First-principles data

At the HSE06 ΔSCF on r2SCAN geometries level, a Ga atom (neighbours O at 1.83, 1.83, 1.83 and 1.92 Å; nearest metal In at 2.93 Å) in amorphous InGaZnO4 (cooled at 3 K/ps) (defect-free, quenched sample 7) (remark: not checked against measurements; a learned potential made the glass) shows a Ga 2p BE shift vs. mean Ga BE of the defect-free film of 0.36 eV.
According to r2SCAN ΔSCF, a Ga atom (with a share of the trapped electrons; neighbours O at 1.88, 1.88 and 1.90 Å; nearest metal In at 2.77 Å; 1.32 Å from the defect) at an O vacancy (charge 0; the missing O was bonded to 2 In, 1 Ga and 1 Zn; nearest metals Ga at 1.3 Å, In at 2.0 Å, In at 2.4 Å, Zn at 2.5 Å and In at 3.5 Å) in a-In–Ga–Zn–O with cation ratio In:Ga:Zn = 4:1:1 (remark: not checked against measurements; a learned potential made the glass) has a Ga 2p BE shift vs. mean Ga BE of the defect-free film of -0.09 eV.
At the LAK ΔSCF on r2SCAN geometries level, a Ga atom (with a share of the trapped electrons; neighbours O at 1.88, 1.90 and 1.91 Å; nearest metal Ga at 2.49 Å; 3.48 Å from the defect) at interstitial H (charge -1; as a hydroxyl; nearest metals Ga at 2.6 Å, Ga at 2.6 Å, Ga at 2.8 Å, Ga at 2.8 Å and Ga at 2.9 Å) in amorphous Ga2O3 (remark: not checked against measurements; a learned potential made the glass; metals trap two of the electrons, and in HSE06 such forms are almost never as stable as charge +1; without the cell's charged background, about 0.2 eV higher per unit of positive charge) shows a Ga 2p BE shift vs. mean Ga BE of the defect-free film of -0.93 eV.
According to HSE06 ΔSCF on r2SCAN geometries, a Ga atom (neighbours O at 1.93, 1.94, 1.97 and 2.03 Å; H at 1.58 Å; nearest metal Ga at 2.73 Å; 1.58 Å from the defect) at an O vacancy holding two H (charge 0; as two H on metals; the missing O was bonded to 3 Ga; nearest metals Ga at 2.0 Å, Ga at 2.0 Å, Ga at 2.5 Å, Ga at 3.2 Å and Ga at 3.6 Å) in amorphous indium-gallium oxide (1:5 In:Ga) (remark: not checked against measurements; a learned potential made the glass) has a Ga 2p BE shift vs. mean Ga BE of the defect-free film of -0.48 eV.
According to HSE06 ΔSCF, a Ga atom (bonded to 3 N at 1.85 to 1.87 Å; 2.3 Å from the defect's centre; 1.2 Å into the GaN from the interface at the Ga face (0001) of GaN) at a Ga dangling bond (backed by three N) with added H (charge +2; 1.1 Å into the amorphous SiO2 from the interface at the Ga face (0001) of GaN) in a stack of GaN with SiO₂ films on its polar faces (remark: atoms' shifts narrowly missed their lab check; one small model of the interface; the passivant doesn't stay bonded at the defect; a bond of the stack has broken; the defect has rebonded away from its first site) has a Ga 2p binding energy shift referenced to the average in the interior of defect-free GaN of 1.68 eV.
According to LAK ΔSCF on r2SCAN geometries, a Ga atom (with a share of the trapped electrons; neighbours O at 1.90, 1.93 and 1.97 Å; nearest metal Zn at 2.41 Å; 2.93 Å from the defect) at an O vacancy holding one H (charge -1; as H on metal; the missing O was bonded to 1 Ga and 2 Zn; nearest metals Zn at 1.8 Å, Zn at 2.1 Å, Zn at 2.7 Å, Zn at 2.7 Å and Ga at 2.9 Å) in amorphous gallium-zinc oxide (1:5 Ga:Zn) (remark: not checked against measurements; a learned potential made the glass; metals trap two of the electrons, and in HSE06 such forms are almost never as stable as charge +1; without the cell's charged background, about 0.2 eV higher per unit of positive charge) has a Ga 2p BE shift vs. mean Ga BE of the defect-free film of -0.37 eV.
At the r2SCAN ΔSCF on HSE06 geometries level, a Ga atom (bonded to 3 O at 1.82 to 1.87 Å and 1 N at 1.97 Å; bonded to the added N; 6.7 Å into the amorphous InGa3Zn2O8 from the interface) at an O vacancy with added N (charge +1; 6.7 Å into the amorphous InGa3Zn2O8 from the interface) in a stack of amorphous InGa₃Zn₂O₈ with an amorphous HfO₂ overlayer (remark: atoms' shifts narrowly missed their lab check; one small model of the interface; includes a wider rearrangement of the stack) shows a Ga 2p binding energy shift relative to the average inside the defect-free amorphous InGa₃Zn₂O₈ of 0.12 eV.
At the r2SCAN ΔSCF level, a Ga atom (with a share of the trapped electrons; neighbours O at 1.88, 1.91 and 2.00 Å; nearest metal Zn at 2.38 Å; 1.34 Å from the defect) at an O vacancy holding one H (charge -1; as H on metal; the missing O was bonded to 2 Ga and 2 Zn; nearest metals Ga at 1.3 Å, Zn at 1.8 Å, Zn at 2.1 Å, Zn at 3.2 Å and Zn at 3.4 Å) in amorphous gallium-zinc oxide (1:1 Ga:Zn) (remark: not checked against measurements; a learned potential made the glass; metals trap two of the electrons, and in HSE06 such forms are almost never as stable as charge +1; without the cell's charged background, about 0.2 eV higher per unit of positive charge) shows a Ga 2p BE shift vs. mean Ga BE of the defect-free film of -0.95 eV.